Calculated properties

r2SCAN + Landauer transport predicts that the P impurity in a Σ5(001) twist boundary of FCC Cu (substituting for Cu, 3.13 solute atoms per nm²) (remark: this method missed its lab check on pure metals' clean boundaries; the solute changed the boundary's structure; may not be converged) has a RA_doped − RA_clean of 0.38 fΩ m², an area-specific resistance of 0.538 fΩ m², a mean electron reflection probability of 37.3 % and a Landauer conductance per unit area of 0.6934 ×10¹⁵ S/m².
r2SCAN + Landauer transport predicts that F at the Σ7 (21-30)[0001] symmetric tilt grain boundary in hcp Ru (substituting for Ru, 1.64 solute atoms per nm²) (remark: this method missed its lab check on pure metals' clean boundaries) has a RA_doped − RA_clean of 0.079 fΩ m², an area-specific resistance of 0.655 fΩ m², a mean electron reflection probability of 49.0 % and a Landauer conductance per unit area of 0.7482 ×10¹⁵ S/m².